DFT results

Q: What does r²SCAN give for a Ga atom (with a share of the trapped electrons; neighbours O at 1.90, 1.93, 2.12 and 2.31 Å; nearest metal Ga at 2.70 Å; 1.53 Å from the defect) at an O vacancy (charge 0; the missing O was bonded to 1 In and 2 Ga; nearest metals Ga at 1.5 Å, Ga at 1.6 Å, In at 2.3 Å, Zn at 2.9 Å and Zn at 2.9 Å) in amorphous phase of In-Ga-Zn-O with 1:2:1 cation stoichiometry (remark: a learned potential made the glass)?
A: The increase in s-electron count within the atomic sphere relative to the same atom without the defect is 0.10.

Task: estimate the r²SCAN result for an In atom (with a share of the trapped electrons; neighbours O at 2.12, 2.20, 2.21 and 2.34 Å; nearest metal Ga at 2.69 Å; 4.77 Å from the defect) at interstitial H (charge -1; as a hydroxyl; nearest metals Ga at 2.3 Å, In at 2.5 Å, Ga at 2.5 Å, In at 2.6 Å and In at 2.9 Å) in amorphous phase of In-Ga-Zn-O with 3:2:1 cation stoichiometry (remark: a learned potential made the glass; metals trap two of the electrons, and in HSE06 such forms are almost never as stable as charge +1; includes a lasting rearrangement of the glass).
Answer: increase in s-electron count within the atomic sphere relative to the same atom without the defect 0.10

Task: estimate the r²SCAN result for a Ga atom (with a share of the trapped electrons; neighbours O at 1.88, 1.96, 2.00 and 2.22 Å; nearest metal In at 2.86 Å; 1.57 Å from the defect) at an O vacancy with one H 2.1 Å away (charge -1; as H on metal; the missing O was bonded to 2 In and 1 Ga; the metals nearest to the vacant site are Ga at 1.6 Å, In at 2.0 Å, In at 2.2 Å, In at 3.7 Å and Ga at 3.7 Å) in amorphous In-Ga-O with In:Ga = 1:1 (remark: a learned potential made the glass; it may ionize in a larger cell; metals trap two of the electrons, and in HSE06 such forms are almost never as stable as charge +1).
Answer: increase in s-electron count within the atomic sphere relative to the same atom without the defect 0.07

Q: What does r²SCAN give for an In atom (with a share of the trapped electrons; neighbours O at 2.10, 2.21, 2.22 and 2.64 Å; nearest metal Zn at 2.60 Å; 1.75 Å from the defect) at an O vacancy with one H 3.1 Å away (charge -1; as H on metal; the missing O was bonded to 2 Ga and 1 Zn; the metals nearest to the vacant site are In at 1.8 Å, Zn at 2.1 Å, Ga at 2.7 Å, In at 3.0 Å and Ga at 3.1 Å) in amorphous In-Ga-Zn oxide (In:Ga:Zn = 1:1:2) (remark: a learned potential made the glass; it may ionize in a larger cell; metals trap two of the electrons, and in HSE06 such forms are almost never as stable as charge +1)?
A: The increase in s-electron count within the atomic sphere relative to the same atom without the defect is 0.21.